DFT results

At the HSE06 level, a Ga vacancy near the buried interface between amorphous SiO2 (top) and amorphous InGaZnO4 (bottom) (depth in a-InGaZnO4 = 2.6 Å, relative to interface 1) (remark: one site in one model; a metastable level; the glass itself may hold the carrier; includes a wider rearrangement of the stack; this method missed its lab check) shows a defect level (0/-1) above E_V of a-InGaZnO4 of 0.92 eV and a defect level (-1/-2) above E_V of a-InGaZnO4 of 1.91 eV.